formula; symmetry; functional; remark; energy of mixing from NiMn and CoMn in the Pm-3m structure [meV/atom]
CoNi3Mn4; Im-3m, #229; rMS-RPBEl; doubtful: it includes the strain energy of another functional's geometry; -23.03